the gas-phase dissociative electron attachment e⁻ + Hf(OtBu)3 → Hf(OtBu)2 + OtBu⁻ was studied in B2GP-PLYP-D3(BJ)//ωB97X-D3(BJ) (remark: not checked against measurements), where its thermodynamic threshold (T = 0 K) equals 3.22 eV.

Within PBEsol ΔSCF on r²SCAN+rVV10 geometries, a Ga atom (bonded to 3 C, and to N of the surface) of intact adsorbed GaEt3 on TiN(100) (clean surface) (adsorption density 0.86 nm⁻²) (remark: not checked against measurements; the hole is probably overscreened in this small cell) is found to have a core-level Ga 2p3/2 binding-energy shift (relative to Ga bonded to 3 C in gaseous GaEt3, after adding the adsorbate-free surface's work function) of -2.67 eV.